Calculated properties

At the rev-vdW-DF2 level, MoReSn₂S₈ (space group Pmm2, no. 25) shows a formation energy of -0.4 eV/atom.
According to MACE-MPA-0 (machine-learned potential), ScBiAl2O6 (space group P4/mmm) (remark: without LO-TO splitting) has a highest zone-center phonon of 765 cm-1.